First-principles data

formula; space group; theory; remark; result
4H-SiC–a-La0.6Zr0.4O1.7 interface; -; dielectric-dependent PBE0; a learned potential made the glass; calculated gate dielectric bandgap 5.55 eV
Pt(001) in contact with zircon-structured HfSiO4(101); -; r²SCAN+rVV10; this method failed a lab check: a work of adhesion's change between two substrates; "reversible work per unit area to separate the interface into two free surfaces 1.62 J/m²; metal–substrate work of adhesion Wa (not exceeding 2σ_metal) 1.62 J/m²; wetting angle 111 °"
cubic BaSe(100)/tetragonal Ca4Sb2O(001); -; r²SCAN+rVV10; -; "work per unit area to separate the interface into two free surfaces 1.01 J/m²; shortest distance across the interface 2.98 Å; interface dipole (ID) -0.911 eV"
cubic CeO2(110)/cubic ZnS(110); -; r²SCAN+rVV10; -; "work per unit area to separate the interface into two free surfaces 1.25 J/m²; shortest distance across the interface 1.97 Å; interface dipole (ID) -2.53 eV"
cubic CdF2(111)/rhombohedral CdCl2(0001) junction, lattice match 2; -; r²SCAN+rVV10 with HSE06 band edges; -; "valence band offset Ev(CdF2) − Ev(CdCl2) -0.374 eV; conduction band offset Ec(CdF2) − Ec(CdCl2) -0.0107 eV"
Sn/CdSe(000-1) contact; -; r²SCAN with HSE06 band edges; "this method failed a lab check: a barrier's change between two contacts on one III–V crystal; this method failed a lab check: a barrier's change between two nitrides or other such compounds on Si or Ge"; "n-SBH -0.200 eV; p-SBH 1.61 eV"
Be2F17H4Li2Lu3NNa; #146; HSE; -; calculated energy gap 8.91 eV
orthorhombic PbZrO3(001)/tetragonal Pb2ZrTiO6(110) [perovskite (100)] junction; -; r²SCAN+rVV10 with HSE06 band edges; -; valence band offset Ev(PbZrO3) − Ev(Pb2ZrTiO6) -0.130 eV